We ran HSE on ferroelectric orthorhombic Hf0.5Zr0.5O2 (space group Pca21) with 3.12% of the anion sites occupied by N and 3.12% by F (zero pressure, one Hf16Zr16O60N2F2 SQS) (remark: not checked against measurements) and found that its a-axis lattice constant is 5.257 angstrom, its lattice constant b is 5.053 angstrom and its cell parameter c is 5.087 angstrom. We ran HSE06 on r2SCAN geometries on an O atom (bonded to 4 In; 3.41 Å from the defect) at an O vacancy with one H 2.5 Å away (charge -1; as H on metal; the missing O was bonded to 3 In; the metals nearest to the vacant site are In at 1.7 Å, In at 2.0 Å, In at 2.5 Å, In at 3.3 Å and In at 4.0 Å) in a-In2O3 (remark: such values missed their lab check; a learned potential made the glass; it may ionize in a larger cell; metals trap two of the electrons, and in HSE06 such forms are almost never as stable as charge +1) and found that its nuclear quadrupole coupling constant C_Q of ¹⁷O is -1.53 MHz. When a vacancy–H defect pair (V_{O}–H_{i}) in zircon-type HfSiO4 (charge -1, atom: O with 1 Si at 1.62 Å and 2 Hf at 2.24 to 2.32 Å, 4.1 Å from the defect) is calculated with HSE06 ΔSCF on r2SCAN geometries (remark: such values missed their lab check), the O 1s core-level binding energy shift from the defect-free crystal is -0.78 eV. When Pd-for-W substitution in amorphous Ru46W28N26 (unweighted average over sites) is calculated with r²SCAN (remark: not checked against measurements; a learned potential made the glass; only 2 sites gave a value), the energy of substitution with Pd and W chemical potentials taken from the bulk elements is 1.35 eV. When a Si DB (N_3 back-bonds) with added H near the Si3N4/GaN(1-100) interface (at a depth of 4.5 Å in amorphous Si3N4 from interface 1) is calculated with HISS (remark: one site in one model; a lower structure may be missing; the same calculation in HSE06 missed its lab check), the (+1/0) charge transition level above the VBM of GaN is 1.16 eV. We ran RPBE//r2SCAN+rVV10 on the etch reaction CrF3(s) + 3 Hacac(g) → Cr(acac)3(g) + 3 HF(g) of solid CrF3 (R-3c) (remark: only r2SCAN+rVV10 has a lab check's verdict) and found that its net reaction energy per atom removed is 0.50 eV. We ran r²SCAN on an In atom (bonded to 4 O; to 5 O without the defect; 3.25 Å from the defect) at an O vacancy holding one H (charge -1; as H on metal; the missing O was bonded to 1 Ga and 2 Zn; nearest metals Zn at 1.4 Å, Ga at 1.8 Å, Zn at 2.0 Å, Zn at 3.4 Å and In at 3.6 Å) in amorphous In-Ga-Zn oxide (In:Ga:Zn = 1:1:4) (remark: such values missed their lab check, which had only other elements; a learned potential made the glass; it may ionize in a larger cell; metals trap two of the electrons, and in HSE06 such forms are almost never as stable as charge +1) and found that its QCC C_Q for In-115 is 213 MHz and its ηQ is 0.34. We ran HSE06 ΔSCF on r2SCAN+rVV10 geometries on an F atom (bonded to C, and to Hf of the surface) of intact adsorbed CHF3 on bare monoclinic HfO2(-111) (coverage 0.76 per nm²) (remark: not checked against measurements) and found that its F 1s core-level shift (CLS) from the line of F bound to C in gas-phase CHF3 is -0.74 eV. When a substitutional Nb impurity at the B site in cubic BAs (F-43m) is calculated with r²SCAN (remark: this charge state isn't settled), the shortest Nb–B separation, defect charge 0 is 2.13 angstrom and the displacement of Nb from the lattice site in charge state 0 is 2.03 angstrom. When the gas-phase protolysis Ir(acac)(CO)2 + CH3CH(CH3)OH → Ir(CH3CH(CH3)O)(CO)2 + Hacac (Hacac: acetylacetone (enol), acac: acetylacetonate) is calculated with ωB97X-D3(BJ), the new Ir–O bond length in the first product is 1.88 angstrom, the Mayer bond index for the Ir-O bond formed in the first product is 0.92, the Ir Hirshfeld charge (first product) is 0.15 e, the length of the newly formed H–O bond in the second product is 1.01 angstrom and the Mayer bond order of the second product's new hydrogen–oxygen bond is 0.86. We ran a mean-field microkinetic model on optB88-vdW//rev-vdW-DF2 (worse than guessing on published processes) on thermal ALD of Cu on Cu(111) from Cu(P(CH3)3)Cp, then O2, then NH3 (doses: 10 Pa for 2 s then 100 Pa for 10 s then 100 Pa for 10 s, with 5 s purges) (remark: this model missed its lab check; the precursor already loosens a ligand as it lands; the model has no sink for the precursor's carbon, so any that stays limits growth; saturation is unsure, as dense layers rebuild the surface; no growth of Cu, with solid C favoured; that may be false, as this functional puts deposition too far uphill; not yet steady) and found that its net Cu GPC at 200 °C is 0.13 atoms/nm². When a La–Si defect pair (La_{Zr}–Si_{Hf}) in ordered Hf0.5Zr0.5O2 (Pc) (polar orthorhombic phase, Hf and Zr in alternate (001) planes, charge 0, spin 1/2, about C1 symmetry, nucleus: O with 1 Hf at 1.99 Å, 1 Zr at 2.05 Å and 1 O at 2.19 Å, with the most spin) is calculated with PBEsol on HSE06 geometries (remark: a lower, rearranged state exists), the ¹⁷O Fermi contact term is -25.3 MHz, the electron–nuclear dipolar coupling constant T for ¹⁷O (A∥ = A_iso + 2T) is -77.7 MHz, the ¹⁷O quadrupolar coupling constant CQ is -7.95 MHz and the Voronoi spin population of the atom is 0.500 electrons.